Simulation summary

ordered CdTe0.5Se0.5 [#115]
functional: r2SCAN+rVV10
constant-volume specific heat capacity at 298 K: 0.224 J/g·K

lead(II) oxide [#62]
functional: r2SCAN+rVV10
constant-volume specific heat capacity at 298 K: 0.200 J/g·K

SrCa2SnSe4 [#10]
functional: r2SCAN+rVV10
constant-volume specific heat capacity at 298 K: 0.320 J/g·K

Gd4Si3S12 [R3c]
functional: r²SCAN
constant-volume specific heat capacity at 298 K: 0.376 J/g·K

VB4O7 [Cmcm]
functional: r2SCAN+U
constant-volume specific heat capacity at 298 K: 0.724 J/g·K

CaSiP2 [P41212]
functional: r²SCAN
constant-volume specific heat capacity at 298 K: 0.659 J/g·K

AlWO4 [#12]
functional: r2SCAN+U
constant-volume specific heat capacity at 298 K: 0.372 J/g·K

NaAg3O2 [#72]
functional: r²SCAN
constant-volume specific heat capacity at 298 K: 0.347 J/g·K

defect chalcopyrite zinc thiogallate
functional: r²SCAN
constant-volume specific heat capacity at 298 K: 0.466 J/g·K

lithium hexafluorobismuthate [#148]
functional: r²SCAN
constant-volume specific heat capacity at 298 K: 0.506 J/g·K

Ti2FePtSb2 [#122]
functional: r²SCAN
constant-volume specific heat capacity at 298 K: 0.234 J/g·K

BaTiF5 [#15]
functional: r2SCAN+U
constant-volume specific heat capacity at 298 K: 0.543 J/g·K

Y3IrO6 [#148]
functional: r²SCAN
constant-volume specific heat capacity at 298 K: 0.356 J/g·K

AgCuGa2Se4 [#82]
functional: r²SCAN
constant-volume specific heat capacity at 298 K: 0.303 J/g·K

potassium tetrabromoplatinate(II) [#123]
functional: r2SCAN+rVV10
constant-volume specific heat capacity at 298 K: 0.286 J/g·K

MnHf4(PO4)6 [#148]
functional: r2SCAN+U
constant-volume specific heat capacity at 298 K: 0.428 J/g·K